First-principles data

PET-OMat-S (machine-learned potential) run on rhombohedral Zn3Cd2S3Te2 (R3m, no. 160) finished: atomic volume = 26.2 Å^3/atom